First-principles data

According to r²SCAN-D4//ωB97X-D3(BJ), the reactant complex of the gas-phase protolysis Rh(C2H4)2Cp + HCOOH → Rh(C2H4)2(HCOO) + CpH (singlet) (remark: not checked against measurements) has a relative enthalpy at 298 K (vs. separated reactants) of -38.0 kJ/mol.

According to DD-PBE0 on HSE06 geometries, Sb replacing N in β-silicon nitride (charge +1, spin 1/2, on the N site with 3 Si at a mean 1.74 Å, about Cs symmetry, nucleus: Sb with 3 Si at 2.41 to 2.61 Å and 2 N at 2.69 Å, part of the defect and with the most spin) (remark: this charge is never the stable one; the isotropic part lacks core polarization) has an isotropic HFCC a_iso of antimony-121 of -7.07 MHz and a ¹²¹Sb dipolar hyperfine coupling T (A∥ = a_iso + 2T) of 366 MHz.

According to HISS + transition-state theory with a kT/h prefactor, vacant O site near the boundary between non-crystalline Al2O3 and non-crystalline InGaZn4O7 (6.4 Å into the amorphous InGaZn4O7 from interface 1, total charge +1, reaction: H in the O vacancy → the vacancy + H on a nearby anion) (remark: one path at one site in one model; not checked against measurements) has a log10 of the ZPE-corrected forward rate constant in s⁻¹ at 125 °C of -0.4 and a log10 of the ZPE-corrected forward rate constant in s⁻¹ at 400 °C of 5.3.

According to HSE06 on r²SCAN geometries, an In atom (bonded to 4 O; 3.54 Å from the defect) at an O vacancy (charge 0; the missing O was bonded to 1 In, 1 Ga and 2 Zn; nearest metals Ga at 1.6 Å, Zn at 1.8 Å, In at 2.2 Å, Zn at 2.6 Å and Ga at 3.5 Å) in amorphous InGaZnO4 of low density (5.53 g/cm³) (remark: such values missed their lab check, which had only other elements; a learned potential made the glass) has a nuclear quadrupole interaction constant C_Q(¹¹⁵In) of -193 MHz.

At the transition-state theory on r²SCAN+rVV10 level, bis(ethylcyclopentadienyl)ruthenium adsorbed on a full inhibitor layer of bis(dimethylamino)dimethylsilane (bound by SiMe2(NMe2)2 + H* → SiC4H12N* + C2H7N; 2.0 per nm²), less one molecule per cell, on a-TiO2 slab with 4.1 surface OH per nm² (1.46 nm² cell) (remark: not checked against measurements; one patch of a glass that a learned potential made; with estimated vibrations) shows an Arrhenius activation energy of molecular desorption at 250 °C of 0.90 eV, a log₁₀ of the Arrhenius prefactor for desorption of the intact molecule, in s⁻¹, at 250 °C of 18.2, a log10 of the rate coefficient for molecular desorption in s⁻¹ at 150 °C of 7.5, a log10 of the rate coefficient for molecular desorption in s⁻¹ at 250 °C of 9.6 and a log10 of the rate coefficient for molecular desorption in s⁻¹ at 350 °C of 11.0.

At the ωB97M-V/SMD//B3LYP-D4 level, the second transition state in the aqueous oxidation of the Si-H bond of Si(GeH3)(SiH3)(OH)-H (a cluster model of SiGe) by H2O2 (3 further explicit waters, etchant at 1 mol/L, multistep oxidation; at this point: H-O forms, Si-H breaks, O-O breaks and H transfer) shows a Si–H(leaving group) Wiberg bond index of 0.57, an IAO partial charge of the central Si of 0.89 e and a partial charge on the leaving hydrogen from intrinsic atomic orbital analysis of -0.19 e.

According to r2SCAN, an ordered alloy formed by replacing 1 out of every 16 Si atoms with Ge in Si (silicon) in Fd-3m (neutral Si15Ge cell of symmetry F-43m, in shear on (111) along [11-2], other stresses relaxed) has a d(Si–Ge) of the most stretched bond at shear strain γ = 17.5% of 2.424 Å, a d(Si–Ge) of the most stretched bond at shear strain γ = 21% of 2.431 Å, a d(Si–Ge) of the most stretched bond at shear strain γ = 24.5% of 2.439 Å, a d(Si–Ge) of the most stretched bond at shear strain γ = 28% of 2.446 Å, a d(Si–Ge) of the most stretched bond at shear strain γ = 31.5% of 2.457 Å and a d(Si–Ge) of the most stretched bond at shear strain γ = 33.2% of 2.462 Å.

According to LAK on r²SCAN geometries, an In atom (bonded to 5 O at 2.08 to 2.24 Å) in In2O3 with an amorphous structure (defect-free, quenched sample 2) (remark: such values missed their lab check, which had only other elements; a learned potential made the glass) has a nuclear quadrupole interaction constant C_Q(¹¹⁵In) of 362 MHz.

According to RPBE//rev-vdW-DF2, the reaction CH2NH2* → CH2* + NH2* on Si-terminated C54-TiSi2(111) (remark: not checked against measurements) has a reaction energy for separately adsorbed reactants and products of -0.38 eV.

At the ωB97M-V/SMD//B3LYP-D4 level, the oxidative attack of H2O2 together with HF on the Si–Si bond of the silicon model cluster Si(SiH3)F2-SiH3 in water (3 further explicit waters, etchant at 1 mol/L, its parts already together, multistep oxidation) (remark: this method missed its lab check) shows a largest free energy barrier at 25 °C measured from the reactants or any preceding minimum of 69.0 kJ/mol and a decadic logarithm of the Eyring–Polanyi rate per bond in s⁻¹ at 25 °C with the pre-formed etchant complex at 1 mol dm⁻³ of 0.7.

According to r²SCAN+rVV10, Hf0.5Zr0.5O2 + 6.25 at.% Sc (cation basis), orthorhombic Pbca, antipolar, with 1.56% of O sites empty to balance the dopant charge (clamped to the polar phase's (001) plane at +2% biaxial strain, in its own lowest orientation, one quasi-random Hf15Zr15Sc2O63 cell) has an effective coordination number (ECN) of Sc of 6.3, a d_mean(Sc), bond length of 2.158 Å, an effective coordination number (ECN) of Hf of 6.8, a d_mean(Hf), bond length of 2.144 Å, an effective coordination number (ECN) of Zr of 6.7 and a d_mean(Zr), bond length of 2.156 Å.

According to B2GP-PLYP-D3(BJ)//ωB97X-D3(BJ), the gas-phase dissociation WCl5(SMe) → WCl5 + SMe (remark: not checked against measurements) has a 0 K bond dissociation energy of 1.77 eV.

According to ωB97M-V//ωB97X-D3(BJ), the gas-phase reaction NbCl⁻ → Nb⁻ + Cl (remark: not checked against measurements; a ground state's spin is unsure; an atom's spin-orbit lowering may be too small) has a 0 K dissociation energy of 4.85 eV.

At the r2SCAN level, a Ga atom (bonded to 4 O; 2.73 Å from the defect) at interstitial H (charge -1; as H on metal; nearest metals In at 1.9 Å, In at 2.0 Å, Zn at 2.5 Å, Ga at 2.7 Å and Zn at 3.1 Å) in amorphous 2:2:1 indium-gallium-zinc oxide (remark: such values missed their lab check; a learned potential made the glass; usually not the lowest form at this charge; includes a lasting rearrangement of the glass) shows a gallium-71 quadrupolar coupling C_Q of 15.8 MHz and a quadrupole asymmetry parameter η of 0.80.

At the PBE0-D3(BJ)//ωB97X-D3(BJ) level, the gas-phase dissociative ionization e⁻ + TaCpCl4 → TaCpCl3⁺ + Cl + 2 e⁻ (remark: not checked against measurements) shows a thermodynamic threshold (T = 0 K) of 9.65 eV.

At the r²SCAN on HSE06 geometries level, La on Hf's site in HfZrO4 in Pc (polar orthorhombic phase, Hf and Zr in alternate (001) planes, charge +1, spin 1, about C1 symmetry, nucleus: Hf with 7 O at 2.01 to 2.24 Å, 2.2 Å from the atom with the most spin) (remark: a lower, rearranged state exists; the defect's images may have set the spin's place; the isotropic part lacks core polarization) shows an isotropic hyperfine coupling constant of ¹⁷⁷Hf of -10.7 MHz and a dipolar ¹⁷⁷Hf hyperfine coupling constant T (A∥ = a_iso + 2T) of -0.34 MHz.